Computed values

1. Cs3Co(NO2)6 (Fm-3): HSE06 hybrid DFT theoretical band-gap energy 4.5 eV
2. NH4GaF4 (I4/mcm): r2SCAN+rVV10 energy separation ΔE to the next valence band 0.00 eV
3. K2TaCl4F2 (C2/m): HSE06 hybrid DFT maximum absolute local magnetic moment on Ta (atomic-sphere integration) 0.34 μ_B
4. SrMn3(AsO4)3 (Imma): r2SCAN+U shifted to the HSE06 gap n (E ∥ a, λ = 589 nm) 3.01, refractive index along the b axis at 589 nm 2.00, refractive index n in the crystallographic c direction at λ = 589 nm 1.89
5. Pd-Cu-Ag compound Pd5CuAg4 (P4/mmm): r2SCAN meta-GGA density of states at the Fermi level 0.40 per eV per atom
6. LaTa2Ru3 (P4/mmm): r2SCAN meta-GGA bulk modulus B 174 GPa
7. Ba-Au-Zn-In compound BaAu2ZnIn (I-4m2): r2SCAN meta-GGA density of states at the Fermi level 0.51 per eV per atom
8. C4H12F3FeN2O4S (P-1): r2SCAN+rVV10 spacing between the uppermost valence band and the next one of like spin 0.28 eV, E_VBM − E_VBM(opposite spin) 0.11 eV
9. TlTi2F7 (thallium titanium fluoride) (Cmmm): r2SCAN+U minimum Ti–F interatomic distance 1.99 Å, minimum Tl–F interatomic distance 2.85 Å
10. CrGeSbO6 (P42nm): HSE06 hybrid DFT theoretical smallest direct band-gap energy E_g,dir 3.90 eV, theoretical band gap including spin-orbit coupling 3.76 eV
11. CsSiTe3 (Cc): r2SCAN+rVV10 shifted to the HSE06 gap principal refractive index at 589 nm (3° from a) 2.84, refractive index along the b axis at 589 nm 3.29, index of refraction at 589 nm almost perpendicular to the ab-plane 4.09
12. FeAs2O4 (P42/mbc): r2SCAN+U volume per atom 15 A^3/atom
13. Na2AlRh2O6 (sodium aluminum rhodium oxide) (C2/m): r2SCAN meta-GGA energy above hull (E_hull) 24 meV atom⁻¹, E_coh 4.83 eV per atom, ρ 5.08 g/cc
14. Ca-Au-Zn compound CaAu6Zn3 (P1): r2SCAN meta-GGA Drude plasma frequency 4.58 eV, Fermi velocity v_F (rms) 6.31 ×10⁵ m/s, product of electrical resistivity ρ and carrier mean free path λ 16.9 ×10⁻¹⁶ Ω m², minimum unscreened plasma frequency 4.39 eV, highest plasma frequency ω_p in any direction 4.75 eV, ρλ along the most favorable axis 16.6 ×10⁻¹⁶ Ω m²
15. ScTiC2 (P63/mmc): r2SCAN meta-GGA V_zz(Sc) -0.85 ×10²¹ V/m², asymmetry parameter of the electric field gradient at Sc 0.00, Sc NQCC (absolute value) 4.53 MHz, highest zero-field quadrupole resonance frequency of the Sc nuclei 0.971 MHz, V_zz(Ti) -3.14 ×10²¹ V/m², asymmetry parameter of the electric field gradient at Ti 0.00
16. Pt-Cu-Au compound PtCuAu2 (P4mm): r2SCAN meta-GGA Drude plasma frequency 6.90 eV, Fermi velocity v_F (rms) 9.13 ×10⁵ m/s, product of electrical resistivity ρ and carrier mean free path λ 9.69 ×10⁻¹⁶ Ω m², minimum unscreened plasma frequency 6.74 eV, highest plasma frequency ω_p in any direction 6.98 eV, ρλ along the most favorable axis 9.05 ×10⁻¹⁶ Ω m²
17. C10H22Cl2CuN2 (C2): r2SCAN+rVV10 electron effective mass along the b axis 16 m0, m_e* at 8° from the ab-plane normal 41 m0
18. ScRu2Si (P4/mmm): r2SCAN meta-GGA interband imaginary permittivity ε″ at 0.5 eV 32, interband imaginary permittivity ε″ at 0.75 eV 7.1, interband imaginary permittivity ε″ at 1 eV 3.5, interband imaginary permittivity ε″ at 1.25 eV 2.9, interband imaginary permittivity ε″ at 1.5 eV 9.8, interband imaginary permittivity ε″ at 2 eV 12
19. K-In compound KIn4 (I4/mmm): r2SCAN meta-GGA volume-normalised absorption cross-section of a small spherical particle in water over 400–700 nm 16 μm²/μm³, volume-normalised absorption cross-section of a small spherical particle in water over 700–1350 nm 4.9 μm²/μm³
20. C6H6N9Na3O3 (P-62c): r2SCAN+rVV10 elastic constant C11 78.8 GPa, elastic constant C12 26.2 GPa, elastic constant C13 13.8 GPa, elastic constant C33 38.9 GPa, elastic constant C44 7.2 GPa
21. Ca-Mg-Ga compound CaMg3Ga4 (P4/mmm): r2SCAN meta-GGA Fermi-level DOS projected onto Ca 3d orbitals (per eV per Ca atom) 0.28, Fermi-level DOS projected onto Ga 4s orbitals (per eV per Ga atom) 0.092, Fermi-level DOS projected onto Ga 4p orbitals (per eV per Ga atom) 0.39
22. CrMn2As4 (chromium manganese arsenide) (C2/m): r2SCAN meta-GGA Cr local moment 2.70 μ_B, Mn local moment 3.30 μ_B
23. ferroelectric LiTaO3 (R3c): r2SCAN meta-GGA energy separation ΔE to the next valence band 0.00 eV
24. Pt3Ga5Si (platinum gallium silicide) (C2/c): r2SCAN meta-GGA elastic constant C44 26.7 GPa, elastic constant C55 20.3 GPa, elastic constant C66 34.1 GPa, elastic constant C15 3.8 GPa, elastic constant C25 -0.8 GPa, elastic constant C35 -6.1 GPa
25. Zr-Pd-Pt compound ZrPd2Pt5 (I4/mmm): r2SCAN meta-GGA theoretical band gap including spin-orbit coupling 0.00 eV
26. Cs2La2PaSe6 (cesium lanthanum protactinium selenide) (C2/m): r2SCAN+rVV10 heat of formation -2.0 eV per atom
27. Cu6AgAu5 (Cmmm): r2SCAN meta-GGA real part of the relative permittivity at 633 nm -10, imaginary dielectric function ε_2(633 nm) 6.9
28. TiNb2B4 (titanium niobium boride) (Immm): r2SCAN meta-GGA volume per atom 10 A^3/atom
29. CuGa2AsS2 (I-4m2): r2SCAN meta-GGA bulk modulus B 80 GPa
30. LiSrIn2Br5 (lithium strontium indium bromide) (Cmc21): r2SCAN+rVV10 energy above hull (E_hull) 41 meV atom⁻¹, E_coh 3.29 eV per atom, ρ 4.27 g/cc
31. Sc3Mn3Al7Si5 (scandium manganese aluminum silicide) (P63/mmc): r2SCAN meta-GGA R at λ = 450 nm 52 %, R at λ = 550 nm 52 %, R at λ = 633 nm 54 %, R at λ = 650 nm 54 %
32. Pa6BCl15 (Im-3m): HSE06 hybrid DFT theoretical smallest direct band-gap energy E_g,dir 0.78 eV